{"compound": "beta-CSi", "system": "oxygen substituting for carbon, 3C polytype, charge +1, spin 1/2, about Td symmetry, nucleus: C with 4 Si at 1.88 to 1.89 Å, 3.5 Å from the atom with the most spin, mean of 12 alike", "method": "DD-PBE0 on HSE06 geometries", "remark": "the cell is far too small for this state", "isotropic HFCC for ¹³C [MHz]": 1.61, "anisotropic ¹³C HFC A_aniso (A∥ = A_iso + 2A_aniso) [MHz]": -0.05, "atomic spin population (Voronoi partitioning) [electrons]": 0.002}